Computed values

When In8P3As5 in Amm2 (Amm2 order with 54% unlike pairs) is calculated with DFT-PBEsol, the formation energy is -0.19 eV per atom.